We ran r2SCAN molecular dynamics on one impact of a neutral 35 eV Ar atom on clean Si₀.₅Ge₀.₅(100) with the p(2×2) buckled-dimer reconstruction (incident along the normal, aimed at a point 0.1 Å from the middle of the widest gap between the top atoms, on a line that passes 0.51 Å from Ge 2.9 Å below the top and 1.52 Å from Ge 4.3 Å below the top, slab at 0 K, depths below the host's highest atom, negative above it) (remark: one trajectory, not a mean) and found that its distance from the impinging particle to its closest neighbor after 33.8 fs of simulation time is 1.51 Å, its distance from the impinging particle to its closest neighbor after 35.4 fs of simulation time is 1.54 Å, its distance from the impinging particle to its closest neighbor after 64.6 fs of simulation time is 2.01 Å, its distance from the impinging particle to its closest neighbor after 102.1 fs of simulation time is 3.05 Å, its distance from the impinging particle to its closest neighbor after 123.3 fs of simulation time is 3.35 Å and its distance from the impinging particle to its closest neighbor after 154.6 fs of simulation time is 4.30 Å.

We ran r2SCAN molecular dynamics on one impact of a neutral 15 eV Ar atom on Cl-covered monoclinic HfO₂(-111) with 2.3 terminal (on-top) and 6.9 bridging Cl per nm² (incident along the normal, aimed at a point 0.1 Å from the middle of the widest gap between the top atoms, on a line that passes 0.14 Å from O 0.6 Å below the top and 1.89 Å from Hf 0.1 Å below the top, slab at 0 K, depths below the host's highest atom, negative above it) (remark: one trajectory, not a mean) and found that its distance from the impinging particle to its closest neighbor after 1.3 fs of simulation time is 3.71 Å, its distance from the impinging particle to its closest neighbor after 8.9 fs of simulation time is 3.27 Å, its distance from the impinging particle to its closest neighbor after 16.6 fs of simulation time is 2.91 Å, its distance from the impinging particle to its closest neighbor after 24.3 fs of simulation time is 2.62 Å, its distance from the impinging particle to its closest neighbor after 32.3 fs of simulation time is 2.41 Å and its distance from the impinging particle to its closest neighbor after 43.1 fs of simulation time is 2.25 Å.

When one impact of a neutral 25 eV Ar atom on Cl-covered Si(111) with one Cl adsorbed on each first-layer Si atom (incident along the normal, aimed at a point 0.1 Å from the highest Si atom, on a line that passes 0.10 Å from Cl 2.1 Å above the top and 0.10 Å from Si at the top, slab at 0 K, depths below the host's highest atom, negative above it) is calculated with r2SCAN molecular dynamics (remark: one trajectory, not a mean), the distance from the impinging particle to its closest neighbor after 1.2 fs of simulation time is 3.67 Å, the distance from the impinging particle to its closest neighbor after 7.1 fs of simulation time is 3.02 Å, the distance from the impinging particle to its closest neighbor after 13 fs of simulation time is 2.38 Å, the distance from the impinging particle to its closest neighbor after 19.3 fs of simulation time is 1.79 Å, the distance from the impinging particle to its closest neighbor after 24.1 fs of simulation time is 1.58 Å and the distance from the impinging particle to its closest neighbor after 39.1 fs of simulation time is 2.37 Å.

We ran r2SCAN molecular dynamics on one impact of a neutral 25 eV Kr atom on clean Ru(0001) (incident along the normal, on a line that passes 0.77 Å from Ru at the top and 1.30 Å from Ru 2.0 Å below the top, slab at 0 K, depths below the host's highest atom, negative above it) (remark: one trajectory, not a mean) and found that its distance from the impinging particle to its closest neighbor after 1.3 fs of simulation time is 4.27 Å, its distance from the impinging particle to its closest neighbor after 9.8 fs of simulation time is 3.64 Å, its distance from the impinging particle to its closest neighbor after 18.4 fs of simulation time is 3.00 Å, its distance from the impinging particle to its closest neighbor after 27 fs of simulation time is 2.38 Å, its distance from the impinging particle to its closest neighbor after 36.1 fs of simulation time is 1.82 Å and its distance from the impinging particle to its closest neighbor after 40.6 fs of simulation time is 1.70 Å.

When one impact of a neutral 25 eV O atom on bare TiN(100) surface (incident along the normal, aimed at a point 0.1 Å from the highest Ti atom, on a line that passes 0.10 Å from Ti 0.2 Å below the top and 0.10 Å from N 2.2 Å below the top, slab at 0 K, depths below the host's highest atom, negative above it) is calculated with r2SCAN molecular dynamics (remark: the pseudopotentials make the closest collision's repulsion too high; one trajectory, not a mean), the distance from the impinging particle to its closest neighbor after 23.7 fs of simulation time is 2.75 Å.

When one impact of a neutral 25 eV He atom on clean W(100) (incident along the normal, on a line that passes 1.18 Å from W at the top and 1.79 Å from W at the top, slab at 0 K, depths below the host's highest atom, negative above it) is calculated with r2SCAN molecular dynamics (remark: one trajectory, not a mean), the distance from the impinging particle to its closest neighbor after 0.4 fs of simulation time is 3.48 Å, the distance from the impinging particle to its closest neighbor after 2.3 fs of simulation time is 2.88 Å, the distance from the impinging particle to its closest neighbor after 4.1 fs of simulation time is 2.30 Å, the distance from the impinging particle to its closest neighbor after 6 fs of simulation time is 1.77 Å, the distance from the impinging particle to its closest neighbor after 8 fs of simulation time is 1.37 Å and the distance from the impinging particle to its closest neighbor after 10.3 fs of simulation time is 1.36 Å.

We ran r2SCAN molecular dynamics on one impact of a neutral 5 eV Cl atom on free monolayer of h-BN (incident along the normal, on a line that passes 0.71 Å from B at the top and 0.73 Å from N at the top, slab at 0 K, depths below the host's highest atom, negative above it) (remark: one trajectory, not a mean) and found that its distance from the impinging particle to its closest neighbor after 1.3 fs of simulation time is 3.50 Å, its distance from the impinging particle to its closest neighbor after 13 fs of simulation time is 2.88 Å, its distance from the impinging particle to its closest neighbor after 24.7 fs of simulation time is 2.26 Å, its distance from the impinging particle to its closest neighbor after 40.2 fs of simulation time is 1.67 Å, its distance from the impinging particle to its closest neighbor after 82.1 fs of simulation time is 2.82 Å and its distance from the impinging particle to its closest neighbor after 124 fs of simulation time is 2.81 Å.

We ran r2SCAN molecular dynamics on one impact of a neutral 50 eV Ar atom on bare MgO(100) surface (incident along the normal, aimed at a point 0.1 Å from the highest atom, which is O, on a line that passes 0.09 Å from O at the top and 0.10 Å from Mg 2.1 Å below the top, slab at 0 K, depths below the host's highest atom, negative above it) (remark: one trajectory, not a mean) and found that its distance from the impinging particle to its closest neighbor after 50.7 fs of simulation time is 2.18 Å, its distance from the impinging particle to its closest neighbor after 110.6 fs of simulation time is 2.46 Å, its distance from the impinging particle to its closest neighbor after 141.2 fs of simulation time is 2.85 Å, its distance from the impinging particle to its closest neighbor after 168.6 fs of simulation time is 3.49 Å and its distance from the impinging particle to its closest neighbor after 196.1 fs of simulation time is 4.12 Å.